At the HSE06 level, P_Te (site 2 of 2) in La6GeTe3S2 (C2/m, #12) (1 of 9 replaced) shows a substitution energy of 0.26 eV. At the PET-OMat-S+D3(BJ) (machine-learned potential) level, Sb substituting for Se in HfSn2Se6 (R-3) (1 in 24) shows a substitution energy of 1.18 eV. According to r2SCAN, Ag_Fe (site 3 of 4) in Fe9CoPt2 (P4/mmm, #123) (1 of 18 replaced) (remark: doubtful: it includes the strain energy of another functional's geometry) has a substitution energy of 1.20 eV. According to rVV10, S_Br (next to 2 Mg and 1 Ni) in Mg2NiBr6 (C2/m, #12) (1 of 18 replaced) has a substitution energy of 1.74 eV. At the r2SCAN level, Ag substituting for Cu in MgCuIn4 (I4/mcm) (1 in 4) shows a substitution energy of -0.15 eV. According to SevenNet-0 (machine-learned potential), V substituting for Mn in MnCoPd3Ni3 (P4mm) (1 in 4) has a substitution energy of -0.79 eV. According to MACE-MPA-0 (machine-learned potential), Zr substituting for Ti in TiMoCu (P4/nmm) (1 in 8) has a substitution energy of 0.24 eV. At the MS-PBEl level, Li substituting for Pt (next to 3 Pt and 3 Te) in mitrofanovite Pt3Te4 (R-3m) (1 in 12) (remark: doubtful: it includes the strain energy of another functional's geometry) shows a substitution energy of 0.82 eV.